First-principles data

a-HfSiO4, reaction Si-O + NH3 → Si-NH2 + H-O of one molecule with one Si-O bond, breaking one 1.59 Å bond picked to give a low-energy product, where the target Si has 4 bonds to O and the outgoing O has 1 to Si and 1 to Hf, meeting at 103°
functional: transition-state theory on r²SCAN+rVV10
remark: not checked against measurements; a learned potential made the glass; the search is unsure in glasses with a metal; the highest of 2 saddles; no tunnelling or back reaction
log10 of the rate constant in s⁻¹ (once the molecule is beside the bond, 400 °C): 6.4
log10 of the rate per bond in s⁻¹ (in equilibrium with the gas at 1 bar, 400 °C): 0.4
log10 of the rate constant in s⁻¹ (once the molecule is beside the bond, 900 °C): 9.4
log10 of the rate per bond in s⁻¹ (in equilibrium with the gas at 1 bar, 900 °C): 2.6

Ru_i in amorphous Y2O3, charge q = +3, EF − E_VBM = Eg/2, mean of the per-cell minimum-energy sites
functional: r²SCAN+rVV10 on r²SCAN geometries
remark: not checked against measurements; a learned potential made the glass; the glass settled further in some cells
solution energy (against bulk Ru): 2.79 eV
solution energy (against a free Ru atom): -3.88 eV

a-Ta2O5 with OH coverage of 4.7 nm⁻², surface O atom (bonded to H and Ta, and to Ti of the adsorbate; donating an H bond to O; 1.1 Å below the adsorbate-free surface's top heavy atom) beside the adsorbed product of the step O-H* + Ti(OiPr)4 → O-Ti(OiPr)3* + iPrOH, 0.79 nm⁻² coverage
functional: HSE06 ΔSCF on r²SCAN+rVV10 geometries
remark: its lab check passed, but had no case like this; one small patch, and a learned potential made the glass; the surface is metastable, as it has a lower form; the product may have lower forms
core-level O 1s binding energy (from the vacuum level of the adsorbate-free surface, calibrated to one measured line): 536.04 eV
core-level O 1s binding-energy shift (relative to the substrate's own line): 0.72 eV

aqueous cleavage of the Si-O bond of Si(OH)3-OGe(OH)3 (a cluster model of SiGe's oxide) by HF with HCl, associative route in 1 M pre-associated etchant with 3 extra explicit solvent waters
functional: r²SCAN-D4/SMD//B3LYP-D4
remark: this method missed its lab check
Gibbs energy of the reactant complex relative to the separated reactants (25 °C): 0.4 kJ/mol
Gibbs energy of the first transition state relative to the separated reactants (Si-F forms, 25 °C): 48.5 kJ/mol
Gibbs energy of the first intermediate relative to the separated reactants (adduct, 25 °C): 19.0 kJ/mol
Gibbs energy of the second transition state relative to the separated reactants (H transfer, 25 °C): 21.2 kJ/mol
Gibbs energy of the second intermediate relative to the separated reactants (adduct, 25 °C): 9.2 kJ/mol
Gibbs energy of the third transition state relative to the separated reactants (Si-O breaks, 25 °C): 16.4 kJ/mol

GaN (P6_3mc, No. 186), cleavage fracture along a (10-10) sheet of Cu_i defects, wurtzite phase, Cu areal density 1.51 nm⁻², i.e. 1 per 4 in-plane primitive cells, no net charge, cleavage between atomic layers separated by 1.84 Å, mixed Ga/N termination on each side
functional: DFT (r2SCAN)
remark: not checked against measurements
change in the rigid work of separation per Cu atom (from the pure crystal's): -3.63 eV
peak traction (in rigid separation): 30.9 GPa
relative change in the peak traction (from the pure crystal's): -17.3 %

one Mn adatom at the triangular-microfaceted B step of the Hf(0001) surface
functional: r²SCAN+rVV10
remark: functionals disagree on its spin; the slab's magnetism may be an artefact
energy at the step's foot relative to the terrace: -0.497 eV

an N vacancy near the interface of Al2SiO5 on GaN(0001), 0.8 Å into the GaN from interface 2, the N face, (000-1), of GaN against Al2SiO5, total charge +1, reaction: among the atoms of the N vacancy + H2, a step that breaks Ga-H and Si-H and forms Ga-H and Si-H
functional: DFT (r2SCAN)
remark: one path at one site in one model; not checked against measurements
reaction energy (final less initial state): 0.00 eV

an O vacancy holding one H in amorphous SnO2
functional: DFT (r2SCAN)
remark: a learned potential made the glass; not checked against measurements; the RPA puts such levels lower in energy; some of its traps are shallow in r2SCAN, and may ionise in a larger cell; at some sites another trap is over 1 eV lower
standard deviation over sites of the transition level (+1/-1): 0.47 eV
standard deviation over sites of the transition level (+1/-1, after any downhill hop at each charge): 0.50 eV